Calculated properties

1. SnPtGe (space group F-43m, No. 216), Bi incorporated on the Ge sublattice, site fraction 1/8: rev-vdW-DF2 (remark: doubtful: it includes the strain energy of another functional's geometry) energy of substitution 0.68 eV
2. (010) Ag2S3 surface (space group Fdd2, No. 43), 12.3 Å thick film: PET-OMat-S (machine-learned potential) surface energy per unit area 0.13 J/m^2
3. Pd4MgAl3 (space group Im-3m, No. 229): HSE06 hybrid DFT (remark: doubtful: it includes the strain energy of another functional's geometry) formation energy referenced to the Pm-3m phases of PdAl and PdMg -14.43 meV/atom
4. Ni4AgAuSn8 (space group C2/m): SOGGA11 (remark: doubtful: it includes the strain energy of another functional's geometry) formation energy referenced to the R-3m phases of Ni2AuSn4 and Ni2AgSn4 2.008 meV/atom
5. WRh6Sn (space group P4/mmm), neutral Rh vacancy (next to 8 Rh and 4 Sn), 32-atom cell: r2SCAN meta-GGA average outward relaxation of the first-neighbor shell around the defect -0.014 Å, max. displacement of host atoms 0.065 Å
6. SrRhZn, thin (100)-oriented layer, about 9 Å thick, orientation given in the ordered crystal's axes, with cobalt in place of the outermost rhodium: rVV10 (remark: doubtful) density of electronic states g(E) within roughly 0.2 eV on either side of the Fermi level 0.643 states/eV per atom
7. Hf2ZnIn, (110) film, about 8 Å thick: GGA-PBEsol a 4.271 Å, b 8.319 Å, mean nearest-neighbour (NN) spacing 2.874 Å, height difference Δz between the highest and lowest atoms 6.759 Å
8. HfPtAl (space group P-62c, No. 190), Ni incorporated on the Pt sublattice (9-fold site), site fraction 1/12: r2SCAN meta-GGA energy of substitution 1.29 eV
9. β-BeO: GGA-PBEsol a 4.608 Å, unit-cell edge length c 2.687 Å; vs experiment: a = 4.75, c = 2.74 Å (β)
10. Ti4Rh8NiPd3 (space group I4/mmm, No. 139): PET-OMat-S (machine-learned potential) Hill shear modulus 108.2 GPa, polycrystalline Young's modulus (Hill) 276.9 GPa, ω_max(Γ) of the simulation cell 243.8 1/cm, formation energy referenced to the P4/mmm phases of TiRh2Ni and TiRh2Pd 3.305 meV/atom, Poisson's ratio (Voigt–Reuss–Hill average) 0.280, polycrystalline longitudinal sound velocity 5.904 km/s
11. IrAl6Si2 (space group P-62m), (10-10) surface, 5.8 Å film: HSE06 hybrid DFT calculated energy gap 0.00 eV
12. (110) Mg2Rh3In surface (space group P4/mmm, No. 123), 8.9 Å thick film: rev-vdW-DF2 density of electronic states g(E) within roughly 0.2 eV on either side of the Fermi level 0.665 states/eV per atom
13. Zr3MoRu2Si3 (space group Cm, No. 8), Nb incorporated on the Zr sublattice (site 1 of 2), site fraction 1/9: HSEsol density of electronic states g(E) within roughly 0.4 eV on either side of the Fermi level 0.258 states/eV per atom
14. Y2ScGa2 (space group P4/mbm, No. 127): r2SCAN meta-GGA a 7.497 Å, unit-cell edge length c 4.240 Å
15. ScRuAl5 (space group P4/mmm, No. 123), Au incorporated on the Ru sublattice, site fraction 1/4: HSE06 hybrid DFT (remark: doubtful: it includes the strain energy of another functional's geometry) energy of substitution 1.09 eV
16. Cr8B3C (space group P422): SevenNet-l3i5 (machine-learned potential) bulk modulus B 287 GPa
17. In3Ga3SeTe5 (space group Cm, No. 8), 2D sheet, 2-layer: r²SCAN+D4 cleavage energy Ecl 0.23 J/m^2
18. (100) ZrNbGa surface (space group P4/nmm, No. 129), 3.8 Å thick film: HSE06 hybrid DFT work function 3.68 eV
19. Ti2TaCo3 (space group P4/mmm), (101) surface, 5.5 Å film: r²SCAN+rVV10 surface energy per unit area 2.93 J/m^2
20. BaZnOS (space group Pca2_1, No. 29), neutral interstitial S, 32-atom supercell: r2SCAN meta-GGA max. displacement of host atoms 1.451 Å
21. (11-20) FrOsF6 surface (space group R-3, No. 148), 8.1 Å thick film: r2SCAN meta-GGA ionization potential (IP) 7.28 eV
22. ZnIn2Se4 (space group P3m1, No. 156), 2D sheet, 1L: r²SCAN+rVV10 formation energy from the elements -0.61 eV/atom
23. C15 NbCo2 (space group Fd-3m, No. 227), Bi incorporated on the Nb sublattice, site fraction 1/8: GGA-PBEsol density of electronic states g(E) within roughly 0.4 eV on either side of the Fermi level 1.448 states/eV per atom
24. (100) FeNi4 surface (space group C2/m, No. 12), 10.7 Å thick film: GGA-PBEsol density of electronic states g(E) within roughly 0.2 eV on either side of the Fermi level 1.308 states/eV per atom, DOS spin polarization near EF -73.54 %, largest local spin magnetic moment μ_spin 2.739 Bohr magnetons